Simulation summary

Fe6BSiGe (space group P-6) by DFT-LDA => net spin moment 1.35 μ_B/atom
Al4Pt2Ti (space group R-3m) by DFT-LDA => net spin moment 0.07 μ_B/atom
Rh4Cr(110) slab (space group I4/m), 4.2 Å thick by BLYP => net spin moment 0.33 μ_B/atom
Co2Fe4Ti7 (space group C2/m) by vdW-DF2 => net spin moment 0.19 μ_B/atom
Al3PtCo2, film with its surfaces parallel to the (110) planes, ~8 Å thick, indexed on the ordered crystal's axes, outermost Al replaced by Si by r2SCAN meta-GGA => net spin moment 0.33 μ_B/atom
iron chromium sulfide (FeCr2S4) (space group C2/m), (001) surface plane, 15.3 Å thick by DFT (PBEsol) (remark: doubtful) => net spin moment 0.29 μ_B/atom
NiMg4O5(100) slab (space group C2/m), 8.6 Å thick by vdW-DF2 => net spin moment 0.21 μ_B/atom
FeRh4ZnSn2 (space group P4/mmm) by r2SCAN meta-GGA => net spin moment 0.53 μ_B/atom
MnNiSn (space group P63/mmc), (11-20) surface, 4.3 Å film by r²SCAN+rVV10 => net spin moment 1.51 μ_B/atom
Al3CoRh2(110) slab (space group P4/mmm), 8.3 Å thick by LDA (VWN) => net spin moment 0.00 μ_B/atom
CrRbSe2(11-20) slab (space group R-3m), 5.7 Å thick by HSE06 hybrid DFT => net spin moment 0.75 μ_B/atom
GdTaO4 (space group P2/c), (010) surface, 10.9 Å film by DFT (PBEsol) => net spin moment 1.17 μ_B/atom